First-principles data

Calculations on a V_O carrying 2 extra H atoms near the amorphous SiO2/orthorhombic Hf0.5Zr0.5O2(100) interface (1.9 Å into the amorphous SiO2 from interface 1) with HSE06 (remark: one site in one model; the passivant doesn't stay bonded at the defect) yield a total spin magnetization in charge state -1 of 1 μB and a largest Hirshfeld-projected spin on any one atom, an Zr atom, charge state -1 of 0.59 μB.